Calculations on the (001) surface of C5H10CuO6 (space group P21) (ending in O over 2 H) with r2SCAN+rVV10 yield a displacement of surface oxygen atoms away from the middle of the slab of -0.02 Å.

With r²SCAN, we obtain for a (100) slab of tetragonal Pd₄S (space group P4̄2₁c) (top layer half a layer of S, then Pd) a displacement of surface sulfur atoms away from the middle of the slab of -0.14 Å.

With r²SCAN, we obtain for a (110) slab of tetragonal Sc₄AsSe₄ (space group I4/m) (top layer Se, then Sc and Se) a displacement of surface selenium atoms away from the middle of the slab of 0.37 Å.

Calculations on the (110) surface of vacancy-ordered double perovskite Cs2TeCl6 (space group Fm-3m) (ending in half a plane of Cl over Cs2TeCl2) with r2SCAN+rVV10 yield a displacement of surface chlorine atoms away from the middle of the slab of -0.03 Å.

With r²SCAN, we obtain for a (101) slab of tetragonal ScGeO (space group P4/nmm) (top layer GeO, then Sc) a displacement of surface germanium atoms away from the middle of the slab of -0.02 Å and a displacement of surface oxygen atoms away from the middle of the slab of -0.02 Å.

Calculations on a (101) slab of tetragonal In₄As₃Te (space group I4̄2m) (top layer half a layer of As, then In) with r2SCAN+rVV10 yield a displacement of surface arsenic atoms away from the middle of the slab of -0.51 Å.

Calculations on a (210) slab of orthorhombic W₂MgO₆ (space group Pmn2₁) (top layer O, then O and W₂O) with r2SCAN+U yield a displacement of surface oxygen atoms away from the middle of the slab of 0.81 Å.

With r²SCAN, we obtain for the (010) surface of Fe3Ir8 (space group C2/m) (ending in Fe3Ir8 over Fe3Ir8) a displacement of surface iridium atoms away from the middle of the slab of -0.09 Å and a displacement of surface iron atoms away from the middle of the slab of -0.03 Å.

Calculations on a (010) slab of monoclinic BiY₅Te₅ (space group C2/m) (top layer BiY5Te5, then BiY5Te5) with r2SCAN+rVV10 yield a displacement of surface yttrium atoms away from the middle of the slab of -0.22 Å and a displacement of surface bismuth atoms away from the middle of the slab of 0.30 Å.

Calculations on a (011) slab of triclinic C₁₈H₁₂CuKN₂O₂ (space group P1̄) (top layer H (out of COH), then H (out of CH₂), C (out of CuC₂NH), CH (out of C₄H), C (out of CH₂), N, 2 H (out of CH₂), 3 C (out of C₄H), CuCNH (out of CuC₂NH), CH (out of CH₂), C, 2 C, CO (out of COH) and C₂H) with r2SCAN+rVV10 yield a displacement of surface hydrogen atoms away from the middle of the slab of -0.26 Å.

Calculations on the (0001) surface of Mg2Pd3Sn (space group P-3m1) (ending in half a plane of Sn over Pd) with r²SCAN yield a displacement of surface tin atoms away from the middle of the slab of -0.13 Å.

Calculations on a (201) slab of tetragonal CdCu₂Gd₂ (space group P4/mbm) (top layer Cu, then Gd) with r²SCAN yield a displacement of surface copper atoms away from the middle of the slab of -0.22 Å.

Calculations on a (111̄) slab of monoclinic WTaO₅ (space group C2/c) (top layer half a layer of W, then O) with r2SCAN+U yield a displacement of surface tungsten atoms away from the middle of the slab of -0.23 Å.

With r²SCAN, we obtain for the (10-12) surface of NdCuSi (space group P63/mmc) (ending in CuSi over 2 Nd) a displacement of surface copper atoms away from the middle of the slab of -0.21 Å and a displacement of surface silicon atoms away from the middle of the slab of -0.22 Å.

With r²SCAN, we obtain for the (01-1) surface of NH4Zn4(NH3)(PO4)3 (space group P-1) (ending in H (out of H2O) over O, HO (out of H2O) and N) a displacement of surface hydrogen atoms away from the middle of the slab of -1.26 Å.

With r²SCAN, we obtain for a (102) slab of berthierite (FeSb₂S₄) (top layer Sb, then S) a displacement of surface antimony atoms away from the middle of the slab of -0.06 Å.

Calculations on a (100) slab of orthorhombic Y₂S₃ (space group Pnma) (top layer S, then Y and S) with r²SCAN yield a displacement of surface sulfur atoms away from the middle of the slab of 0.08 Å.

Calculations on the (0001) surface of MoB3 (space group R-3m) (ending in half a plane of Mo over 3 B) with r²SCAN yield a displacement of surface molybdenum atoms away from the middle of the slab of -0.21 Å.

Calculations on the (010) surface of β-Y2Si2O7 (space group C2/m) (ending in Y over 2 O) with r²SCAN yield a displacement of surface yttrium atoms away from the middle of the slab of -0.24 Å.

With r²SCAN, we obtain for a (100) slab of cubic RhCr₃ (space group Pm3̄n) (top layer half a layer of Cr, then Cr₂Rh) a displacement of surface chromium atoms away from the middle of the slab of 0.07 Å.

With r2SCAN+rVV10, we obtain for a (101) slab of tetragonal InTe (top layer Te, then 2 In) a displacement of surface tellurium atoms away from the middle of the slab of 0.35 Å.

With r²SCAN, we obtain for a (001) slab of monoclinic Cr₂P₅O₁₆ (space group P2/c) (top layer O, then O and P) a displacement of surface oxygen atoms away from the middle of the slab of 0.12 Å.

With r2SCAN+U, we obtain for a (011) slab of triclinic CrBaP₂O₇ (space group P1̄) (top layer O, then O and Ba) a displacement of surface oxygen atoms away from the middle of the slab of -0.09 Å.

With r²SCAN, we obtain for a (101) slab of tetragonal Pd₂BaSbP (space group I4/mmm) (top layer half a layer of Pd, then Ba) a displacement of surface palladium atoms away from the middle of the slab of -0.26 Å.

With r2SCAN+rVV10, we obtain for the (210) surface of Ga4SbAs3 (space group P-43m) (ending in half a plane of SbAs over Ga) a displacement of surface arsenic atoms away from the middle of the slab of 0.04 Å and a displacement of surface antimony atoms away from the middle of the slab of -0.02 Å.

With r²SCAN, we obtain for the (100) surface of NbNiP2 (space group Pnma) (ending in P over P and NbNi) a displacement of surface phosphorus atoms away from the middle of the slab of -0.28 Å.

With r²SCAN, we obtain for a (001) slab of tetragonal Au₂LaSi₂ (space group I4/mmm) (top layer half a layer of La, then Si) a displacement of surface lanthanum atoms away from the middle of the slab of -0.35 Å.

With r²SCAN, we obtain for a (100) slab of monoclinic ordered Sc₂Te₀.₅Se₀.₅ (space group P2₁/m) (top layer Sc, then Sc and Se) a displacement of surface scandium atoms away from the middle of the slab of -0.10 Å.

With r²SCAN, we obtain for a (011) slab of triclinic CaSi₂O₅ (top layer Si, then O) a displacement of surface silicon atoms away from the middle of the slab of -1.46 Å.

Calculations on the (001) surface of SrAu2P4 (space group Fddd) (ending in half a plane of Sr over AuP2) with r²SCAN yield a displacement of surface strontium atoms away from the middle of the slab of -0.88 Å.

Calculations on the (10-11) surface of ZnTe (space group P6422) (ending in half a plane of Zn over Zn and Te) with r2SCAN+rVV10 yield a displacement of surface zinc atoms away from the middle of the slab of -0.77 Å.

With r2SCAN+rVV10, we obtain for a (010) slab of orthorhombic SnPb₃Te₄ (space group Pmn2₁) (top layer Te, then Sn) a displacement of surface tellurium atoms away from the middle of the slab of -0.10 Å.